Relaxed structures from a DFT study of interstitial Cu at the In core of the Lomer edge dislocation in InP (F-43m)

They can include metastable forms and reference structures, such as a clean host or a free molecule. Learned potentials proposed many of the starting structures, and made any amorphous part.

The defect in the dipole's cell (CuIn280P280, charge +3), relaxed in r2SCAN:
561
Lattice="20.6708 -20.9767 -2.0937 20.6722 20.9767 2.0832 0 0 16.707" pbc="T T T"
In 20.687 -18.762 -0.011
P 22.846 -17.251 -0.011
P 18.72 -17.206 -0.006
In 21.257 -12.768 -0.007
In 25.394 -12.802 -0.013
In 17.209 -12.651 -0.003
In 13.132 -12.454 0
P 27.56 -11.364 -0.022
P 23.346 -11.265 -0.011
P 19.277 -11.195 -0.004
P 11.021 -11.099 0.003
P 15.232 -11.102 -0.001
In 8.939 -6.943 -0.004
In 13.105 -6.944 -0.005
In 17.2 -6.836 -0.004
In 21.219 -6.752 -0.009
In 25.371 -6.746 -0.014
In 29.588 -6.658 -0.017
In 33.8 -6.658 -0.017
P 11.022 -5.567 -0.016
P 6.938 -5.433 -0.013
P 15.106 -5.434 -0.013
P 19.137 -5.237 -0.008
P 23.249 -5.234 -0.01
P 27.423 -5.183 -0.013
P 35.964 -5.183 -0.015
P 31.694 -5.068 -0.015
In 9.654 -1.15 -0.043
In 12.39 -1.148 -0.042
In 5.659 -0.859 -0.011
In 16.387 -0.861 -0.013
In 1.529 -0.773 -0.006
In 20.516 -0.774 -0.011
In 24.708 -0.741 -0.01
In 28.978 -0.652 -0.01
In 34.409 -0.651 -0.012
In 38.679 -0.74 -0.014
P 9.116 -2.633 2.005
P 12.929 -2.635 2.003
In 8.5 2.025 2.048
In 13.544 2.028 2.048
P 20.21 -20.204 2.08
In 23.112 -15.776 2.078
In 18.996 -15.742 2.082
P 25.276 -14.314 2.074
P 21.102 -14.243 2.081
P 17.113 -14.078 2.087
In 19.296 -9.752 2.085
In 23.368 -9.764 2.077
In 27.556 -9.806 2.068
In 11.021 -9.704 2.091
In 15.227 -9.707 2.086
P 8.918 -8.335 2.087
P 13.125 -8.334 2.087
P 25.458 -8.267 2.074
P 17.265 -8.246 2.088
P 21.317 -8.224 2.08
P 29.624 -8.216 2.07
In 11.022 -4.243 2.103
In 7.022 -4.04 2.078
In 15.023 -4.042 2.077
In 18.93 -3.782 2.08
In 23.038 -3.751 2.078
In 27.274 -3.671 2.076
In 36.113 -3.67 2.074
In 31.694 -3.517 2.074
P 5.24 -2.289 2.083
P 16.805 -2.29 2.082
P 20.897 -2.227 2.079
P 25.058 -2.212 2.078
P 38.328 -2.211 2.075
P 29.37 -2.121 2.077
P 34.017 -2.12 2.076
In 4.191 2.194 2.071
In 17.853 2.194 2.068
In 22.028 2.215 2.078
In 26.112 2.249 2.08
In 37.276 2.249 2.077
In 29.918 2.757 2.081
In 33.469 2.758 2.081
P 11.022 3.182 2.076
P 6.456 3.608 2.086
P 15.588 3.608 2.084
P 19.869 3.726 2.079
P 23.995 3.77 2.081
P 27.813 4.073 2.083
P 35.574 4.074 2.081
P 31.694 4.472 2.083
In 8.952 8.001 2.064
In 13.093 8.002 2.063
In 17.322 8.175 2.078
In 21.46 8.208 2.081
In 25.506 8.326 2.083
In 29.584 8.522 2.084
P 11.022 9.596 2.068
P 15.156 9.613 2.07
P 19.37 9.712 2.079
P 23.439 9.782 2.082
P 27.484 9.874 2.083
In 25.517 14.142 2.081
In 17.346 14.231 2.078
In 21.498 14.226 2.079
P 19.467 15.743 2.079
P 23.579 15.74 2.079
In 20.69 -18.762 4.17
P 22.849 -17.251 4.167
P 18.721 -17.207 4.169
In 21.253 -12.766 4.169
In 25.393 -12.801 4.161
In 17.205 -12.647 4.175
In 13.13 -12.451 4.178
P 27.554 -11.355 4.159
P 23.344 -11.265 4.164
P 19.273 -11.192 4.175
P 11.021 -11.093 4.183
P 15.228 -11.096 4.18
In 8.922 -6.962 4.185
In 13.122 -6.961 4.184
In 17.196 -6.832 4.178
In 21.215 -6.75 4.168
In 25.369 -6.746 4.163
In 29.587 -6.659 4.16
In 33.801 -6.659 4.159
P 11.022 -5.601 4.191
P 6.943 -5.425 4.185
P 15.101 -5.426 4.184
P 19.133 -5.234 4.171
P 23.247 -5.234 4.166
P 27.421 -5.183 4.163
P 35.966 -5.183 4.162
P 31.694 -5.069 4.162
In 9.08 -1.524 4.199
In 12.963 -1.525 4.197
In 1.525 -0.776 4.173
In 5.613 -0.841 4.171
In 16.43 -0.841 4.168
In 20.519 -0.776 4.168
In 24.706 -0.741 4.167
In 28.976 -0.652 4.166
In 34.411 -0.652 4.164
In 38.681 -0.74 4.163
P 7.925 0.652 4.173
P 14.118 0.651 4.171
P 3.706 0.769 4.172
P 18.338 0.768 4.169
P 22.504 0.773 4.168
P 26.71 0.828 4.168
P 36.677 0.829 4.164
P 30.578 1.375 4.169
P 32.81 1.376 4.168
In 11.023 4.825 4.159
In 6.651 5.117 4.168
In 15.394 5.117 4.167
In 19.603 5.201 4.168
In 23.72 5.234 4.17
In 27.699 5.505 4.171
In 35.688 5.506 4.17
In 31.694 5.823 4.171
P 8.921 6.439 4.159
P 13.124 6.44 4.158
P 17.44 6.663 4.165
P 21.614 6.733 4.17
P 25.602 6.898 4.172
P 29.59 7.137 4.174
P 33.797 7.137 4.173
In 11.023 11.165 4.16
In 15.161 11.171 4.16
In 19.348 11.213 4.167
In 23.421 11.226 4.171
In 27.489 11.269 4.171
P 17.258 12.71 4.165
P 25.451 12.731 4.174
P 13.092 12.761 4.163
P 21.399 12.753 4.168
In 19.678 17.227 4.167
In 23.787 17.195 4.167
P 21.819 18.75 4.166
P 25.273 -14.311 6.248
In 27.552 -9.802 6.248
P 29.623 -8.214 6.249
P 11.022 3.218 6.246
P 15.581 3.611 6.249
In 8.946 8.016 6.25
In 13.099 8.016 6.249
P 20.213 -20.207 6.256
In 23.11 -15.774 6.254
In 18.994 -15.742 6.258
P 21.099 -14.243 6.256
P 17.112 -14.079 6.261
In 23.366 -9.764 6.252
In 11.021 -9.7 6.274
In 15.223 -9.703 6.272
In 19.288 -9.746 6.264
P 8.92 -8.327 6.287
P 13.123 -8.327 6.286
P 25.454 -8.264 6.252
P 17.257 -8.236 6.275
P 21.314 -8.225 6.255
In 11.022 -4.238 6.276
In 7.021 -4.042 6.292
In 15.022 -4.042 6.291
In 18.925 -3.776 6.258
In 23.036 -3.75 6.255
In 27.273 -3.67 6.252
In 36.114 -3.67 6.25
In 31.694 -3.518 6.251
P 5.246 -2.282 6.263
P 16.798 -2.282 6.261
P 20.894 -2.226 6.258
P 25.057 -2.212 6.255
P 38.33 -2.212 6.251
P 29.369 -2.121 6.254
P 34.018 -2.121 6.252
In 8.519 2.039 6.287
In 13.524 2.04 6.284
In 4.198 2.199 6.27
In 17.846 2.199 6.266
In 22.025 2.215 6.258
In 26.111 2.248 6.257
In 37.277 2.249 6.253
In 29.918 2.756 6.257
In 33.469 2.757 6.257
P 6.463 3.611 6.251
P 19.866 3.725 6.256
P 23.994 3.769 6.257
P 27.813 4.072 6.258
P 35.575 4.073 6.257
P 31.694 4.471 6.258
In 17.324 8.176 6.252
In 21.463 8.21 6.257
In 25.51 8.329 6.26
In 29.585 8.525 6.262
P 11.022 9.602 6.25
P 15.162 9.622 6.251
P 19.372 9.712 6.254
P 23.443 9.786 6.262
P 27.487 9.881 6.265
In 25.52 14.145 6.263
In 17.347 14.231 6.254
In 21.501 14.227 6.256
P 19.469 15.744 6.256
P 23.583 15.743 6.258
P 9.112 -2.634 6.392
P 12.931 -2.634 6.391
In 20.683 -18.762 8.344
P 22.839 -17.25 8.341
P 18.717 -17.206 8.345
In 21.255 -12.768 8.344
In 25.392 -12.801 8.337
P 27.554 -11.356 8.337
P 23.344 -11.264 8.341
P 19.275 -11.195 8.348
In 21.215 -6.752 8.343
In 25.368 -6.745 8.34
In 29.586 -6.658 8.338
In 33.801 -6.658 8.337
P 19.133 -5.237 8.343
P 23.245 -5.234 8.343
P 27.421 -5.183 8.34
P 35.966 -5.183 8.338
P 31.694 -5.068 8.339
In 16.364 -0.84 8.348
In 20.507 -0.771 8.347
In 24.704 -0.741 8.344
In 28.976 -0.652 8.342
In 34.411 -0.652 8.341
In 38.683 -0.74 8.34
P 7.899 0.63 8.343
P 14.146 0.631 8.341
P 3.727 0.744 8.347
P 18.317 0.744 8.343
P 22.502 0.769 8.344
P 26.71 0.827 8.344
P 36.678 0.828 8.34
P 30.578 1.375 8.345
P 32.81 1.376 8.345
In 11.023 4.824 8.333
In 6.646 5.119 8.338
In 15.398 5.119 8.335
In 19.606 5.203 8.343
In 23.721 5.234 8.345
In 27.7 5.504 8.346
In 35.688 5.505 8.345
In 31.694 5.821 8.347
P 8.919 6.441 8.337
P 13.126 6.441 8.336
P 17.443 6.665 8.339
P 21.617 6.734 8.344
P 25.603 6.898 8.347
P 29.591 7.135 8.348
P 33.796 7.136 8.347
In 11.023 11.168 8.34
In 15.164 11.175 8.341
In 19.35 11.212 8.343
P 17.262 12.712 8.343
P 13.094 12.763 8.342
P 21.401 12.753 8.344
In 19.68 17.227 8.345
In 23.791 17.201 8.345
P 21.821 18.751 8.346
In 17.208 -12.651 8.351
In 13.131 -12.455 8.354
P 11.021 -11.1 8.358
P 15.23 -11.103 8.356
In 8.943 -6.932 8.377
In 13.1 -6.932 8.376
In 17.182 -6.819 8.367
P 11.022 -5.546 8.406
P 6.955 -5.406 8.403
P 15.089 -5.407 8.401
In 9.658 -1.138 8.433
In 12.385 -1.136 8.43
In 1.537 -0.77 8.351
In 5.68 -0.839 8.351
In 23.428 11.232 8.35
In 27.492 11.273 8.357
P 25.459 12.742 8.36
P 20.197 -20.206 10.432
In 23.108 -15.777 10.429
In 18.995 -15.744 10.434
P 25.269 -14.309 10.427
P 21.099 -14.243 10.432
P 17.113 -14.08 10.438
In 19.296 -9.753 10.436
In 23.369 -9.765 10.43
In 27.553 -9.804 10.426
In 11.021 -9.706 10.448
In 15.224 -9.707 10.445
P 25.457 -8.265 10.429
P 17.265 -8.249 10.443
P 21.317 -8.225 10.432
P 29.623 -8.214 10.426
In 18.93 -3.782 10.429
In 23.038 -3.749 10.431
In 27.275 -3.67 10.429
In 36.112 -3.67 10.427
In 31.694 -3.517 10.427
P 5.227 -2.29 10.422
P 16.816 -2.292 10.418
P 20.9 -2.229 10.431
P 25.06 -2.212 10.431
P 38.326 -2.212 10.427
P 29.37 -2.121 10.43
P 34.016 -2.12 10.428
In 8.471 2.042 10.42
In 13.573 2.043 10.416
In 4.18 2.19 10.436
In 17.864 2.19 10.431
In 22.032 2.214 10.432
In 26.113 2.248 10.433
In 37.274 2.248 10.429
In 29.919 2.756 10.434
In 33.469 2.757 10.434
P 11.022 3.184 10.402
P 6.434 3.625 10.427
P 15.61 3.625 10.424
P 19.876 3.726 10.43
P 23.999 3.77 10.433
P 27.814 4.072 10.434
P 35.573 4.073 10.433
P 31.694 4.471 10.435
In 8.945 8.014 10.426
In 13.1 8.013 10.425
In 17.324 8.176 10.428
In 21.461 8.208 10.432
In 25.508 8.325 10.436
In 29.584 8.521 10.438
P 11.022 9.6 10.428
P 15.162 9.621 10.429
P 19.372 9.712 10.431
P 23.441 9.782 10.434
P 27.485 9.874 10.441
In 17.348 14.232 10.432
In 21.501 14.225 10.432
P 19.47 15.743 10.432
P 23.583 15.74 10.43
P 8.92 -8.336 10.455
P 13.123 -8.337 10.454
In 11.02 -4.125 10.484
In 7.081 -3.963 10.488
In 14.962 -3.965 10.485
P 9.119 -2.514 10.519
P 12.924 -2.516 10.514
In 25.534 14.159 10.453
In 20.676 -18.764 12.52
P 18.712 -17.205 12.523
P 22.827 -17.247 12.521
In 21.257 -12.77 12.521
In 25.395 -12.803 12.517
In 17.21 -12.652 12.527
In 13.132 -12.457 12.53
P 27.558 -11.361 12.513
P 23.346 -11.266 12.519
P 19.277 -11.196 12.525
P 11.021 -11.104 12.534
P 15.232 -11.105 12.531
In 8.942 -6.933 12.537
In 13.102 -6.933 12.536
In 17.195 -6.828 12.527
In 21.217 -6.751 12.521
In 25.37 -6.745 12.517
In 29.587 -6.657 12.514
In 33.8 -6.658 12.513
P 11.022 -5.555 12.542
P 6.939 -5.429 12.534
P 15.104 -5.429 12.533
P 19.138 -5.236 12.521
P 23.249 -5.234 12.52
P 27.422 -5.182 12.517
P 35.964 -5.182 12.515
P 31.694 -5.067 12.516
In 5.612 -0.863 12.51
In 16.437 -0.866 12.507
In 1.514 -0.775 12.525
In 20.531 -0.775 12.521
In 24.714 -0.742 12.52
In 28.979 -0.652 12.519
In 34.408 -0.652 12.517
In 38.674 -0.741 12.516
P 7.802 0.629 12.482
P 14.246 0.629 12.476
P 3.688 0.749 12.521
P 18.357 0.749 12.517
P 22.518 0.771 12.52
P 26.716 0.828 12.521
P 36.671 0.829 12.517
P 30.578 1.376 12.522
P 32.809 1.377 12.522
In 11.021 4.799 12.46
In 6.641 5.12 12.511
In 15.403 5.121 12.508
In 19.608 5.2 12.519
In 23.721 5.232 12.522
In 27.699 5.503 12.523
In 35.688 5.504 12.522
In 31.694 5.821 12.524
P 8.922 6.428 12.51
P 13.121 6.427 12.509
P 17.446 6.668 12.518
P 21.617 6.734 12.521
P 25.602 6.896 12.524
P 29.59 7.133 12.525
P 33.797 7.134 12.524
In 11.023 11.168 12.515
In 15.163 11.173 12.518
In 19.348 11.211 12.52
In 23.419 11.224 12.523
In 27.491 11.27 12.53
P 17.26 12.712 12.52
P 25.45 12.728 12.528
P 13.093 12.762 12.519
P 21.398 12.752 12.521
In 19.678 17.228 12.52
In 23.786 17.195 12.517
P 21.816 18.749 12.519
In 9.573 -1.14 12.626
In 12.478 -1.145 12.622
Cu 11.035 1.006 13.608
P 11.015 3.097 14.506
P 20.208 -20.207 14.61
In 23.109 -15.775 14.609
In 18.996 -15.743 14.612
P 25.274 -14.313 14.608
P 21.1 -14.242 14.611
P 17.114 -14.08 14.616
In 19.297 -9.753 14.613
In 23.369 -9.765 14.607
In 27.555 -9.805 14.601
In 11.022 -9.706 14.62
In 15.227 -9.707 14.617
P 8.919 -8.338 14.618
P 13.125 -8.338 14.618
P 25.458 -8.266 14.605
P 17.267 -8.248 14.614
P 21.318 -8.225 14.609
P 29.624 -8.215 14.601
In 11.021 -4.146 14.615
In 7.038 -4.007 14.609
In 15.004 -4.009 14.61
In 18.935 -3.781 14.61
In 23.042 -3.75 14.608
In 27.276 -3.67 14.606
In 36.111 -3.67 14.604
In 31.694 -3.517 14.605
P 9.079 -2.587 14.645
P 12.964 -2.586 14.646
P 5.223 -2.29 14.61
P 16.82 -2.291 14.608
P 20.905 -2.229 14.61
P 25.063 -2.212 14.609
P 38.324 -2.212 14.605
P 29.371 -2.12 14.608
P 34.016 -2.12 14.606
In 8.343 1.976 14.592
In 13.711 1.966 14.59
In 4.156 2.184 14.611
In 17.888 2.185 14.607
In 22.039 2.212 14.609
In 26.116 2.248 14.61
In 37.271 2.248 14.606
In 29.919 2.756 14.611
In 33.468 2.757 14.611
P 6.397 3.635 14.608
P 15.646 3.636 14.606
P 19.888 3.729 14.61
P 24.003 3.771 14.611
P 27.815 4.073 14.612
P 35.572 4.074 14.611
P 31.693 4.471 14.612
In 8.95 8.006 14.594
In 13.095 8.006 14.593
In 17.321 8.174 14.608
In 21.459 8.207 14.61
In 25.506 8.325 14.612
In 29.583 8.52 14.615
P 11.022 9.598 14.602
P 15.157 9.615 14.605
P 19.37 9.711 14.609
P 23.439 9.781 14.611
P 27.484 9.872 14.616
In 25.52 14.15 14.612
In 17.346 14.232 14.608
In 21.498 14.227 14.609
P 19.467 15.744 14.609
P 23.578 15.742 14.608
P 7.876 0.604 16.708
P 14.171 0.603 16.71
P 3.718 0.739 16.702
P 18.326 0.739 16.698
P 22.507 0.769 16.698
P 26.712 0.828 16.699
P 36.675 0.829 16.695
P 30.578 1.376 16.7
P 32.81 1.377 16.699
In 11.023 4.773 16.716
In 6.642 5.11 16.705
In 15.402 5.111 16.703
In 19.607 5.202 16.698
In 23.72 5.233 16.699
In 27.699 5.504 16.701
In 35.689 5.504 16.7
In 31.694 5.821 16.701
P 8.928 6.41 16.673
P 13.116 6.411 16.673
P 17.442 6.664 16.699
P 21.616 6.735 16.7
P 25.602 6.897 16.701
P 29.59 7.134 16.704
P 33.797 7.134 16.703
In 11.023 11.167 16.69
In 15.162 11.172 16.692
In 19.347 11.212 16.697
In 23.419 11.224 16.7
In 27.489 11.27 16.702
P 17.258 12.711 16.696
P 25.449 12.729 16.699
P 13.093 12.762 16.694
P 21.398 12.753 16.698
In 19.674 17.227 16.698
In 23.781 17.197 16.697
P 21.81 18.749 16.698
